Crystal  Space group  System  Functional  E_vac − E_F [eV]
(0001)-oriented Ni5S8 surface  R-3m  NM calculation  PBE  5.61